Within r2SCAN ΔSCF on r2SCAN+rVV10 geometries, a surface Ge atom (bonded to H and 3 Ge; 0.5 Å below the adsorbate-free surface's top heavy atom; one of 2 alike) beside the adsorbed product of the step H2 → H* + H* (H2 dissociates at a bond to H) on p(2×2) asymmetric-dimer reconstruction of clean Ge(100) (coverage 0.78 per nm²) (remark: a 3p hole stands in for the 3d one; the product may have lower forms) is found to have a Ge 3d5/2 binding energy (referenced to the vacuum level of the adsorbate-free surface, calibrated to one measured line) of 33.82 eV, a ΔBE(Ge 3d5/2) vs. the substrate peak of 0.02 eV, a Ge 3d5/2 CLS in the initial-state approximation, relative to the substrate peak of -0.19 eV and a final-state component of the Ge 3d5/2 CLS (referenced to the substrate line) of 0.21 eV.